Formula, System, Method, Bader charge of the reacting W atom at the transition state [e], Bader charge of the reacting Mo atom at the transition state [e], Bader charge of the reacting O atom at the transition state [e]
bare W(110), "reaction MoOF4 → MoF4* + O*, 1.13 nm² cell", r2SCAN+rVV10, 0.36, 1.64, -1.11